Calculated properties

We ran PBEsol + Boltzmann transport with a constant relaxation time on B2 RhIn (r2SCAN structure) (remark: the same calculation in r2SCAN missed its lab check on Hall coefficients for a constant mean free path; the lattice has imaginary phonons at 295 K in one or more functionals; the mean Hall coefficient's sign depends on the scattering that is assumed) and found that its ordinary R_H at 295 K (low-field limit, negative if electron-like) is 1.79 ×10⁻¹⁰ m³/C.

When the (100) surface of CsCl-type NiAl with one Ni atom per periodic cell adsorbed on its terminating Al plane (131 Å² surface cell) is calculated with LAK + Boltzmann transport (remark: the same calculation in r2SCAN missed its lab check on pure metals), the surface diffuseness 1 − p (0 = fully specular) is 0.233, the resistivity size-effect coefficient per surface, Δρ × t, thick-film limit is 2.63 μΩ cm nm, the effective diffuse-scattering area per defect is 27.8 Å² and the increase in ρt over the clean surface, normalized to 1 defect per nm² is 3.14 μΩ cm nm.

We ran HSE06 on r2SCAN geometries on a Zn atom (neighbours O at 1.90, 1.93, 1.94 and 2.03 Å; nearest metal Zn at 2.90 Å; 2.32 Å from the defect) at interstitial H (charge +1; as a hydroxyl; nearest metals Zn at 2.3 Å, Zn at 2.6 Å, In at 2.6 Å, In at 2.6 Å and Ga at 2.8 Å) in amorphous In-Ga-Zn oxide (In:Ga:Zn = 5:1:3) (remark: such values missed their lab check; a learned potential made the glass) and found that its C_Q (e²qQ/h) of ⁶⁷Zn is 17.9 MHz and its EFG tensor asymmetry is 0.10.

We ran ωB97M-V/C-PCM//B3LYP-D4 on Si–Ge bond cleavage in Si(GeH3)(OH)2-GeH3 (a cluster model of SiGe) by NH2O⁻ in aqueous solution (3 further explicit waters, etchant at 1 mol/L, associative path) (remark: this method missed its lab check; the change with temperature is unreliable; ωB97M-V's barriers for Ge and SiGe are far above those from measured etch rates) and found that its log10(k_Eyring/s⁻¹) per bond at 80 °C with 1 mol/L etchant is 6.0.

When gaseous Ga(iPr) (name: isopropylgallium) is calculated with ωB97M-V//ωB97X-D3(BJ), the spin multiplicity of the ground state is 1.

When Sn on Si's site next to interstitial O in α-quartz SiO2 [P3221] (charge +1, spin 1/2, about C1 symmetry, nucleus: Si with 4 O at 1.58 to 1.74 Å, 2.32 Å from the atom with the most spin) is calculated with HSE06 (remark: the isotropic part lacks core polarization), the eigenvalue of A(²⁹Si) closest to zero is 10.0 MHz, the ²⁹Si hyperfine parameter A_2 (principal values ordered by magnitude) is 11.9 MHz and the largest-magnitude principal component of A(²⁹Si) is 12.5 MHz.

When the gas-phase electron-impact dissociative ionization AlCl2(NC4H8) + e⁻ → Cl⁺ + AlCl(NC4H8) + 2e⁻ (ligand: pyrrolidino) is calculated with PBE0-D3(BJ)//ωB97X-D3(BJ) (remark: not checked against measurements), the thermochemical threshold E_th(0 K) is 17.94 eV.

We ran ωB97M-V/C-PCM//B3LYP-D4 on the cleavage of the Ge–Ge bond in GeH(GeH3)F-GeH3 (Ge cluster model) by F⁻ in aqueous solution (3 further explicit waters, etchant at 1 mol/L, associative path) (remark: this method missed its lab check; the change with temperature is unreliable; ωB97M-V's barriers for Ge and SiGe are far above those from measured etch rates) and found that its log10(k_Eyring/s⁻¹) per bond at 80 °C with 1 mol/L etchant is -5.1.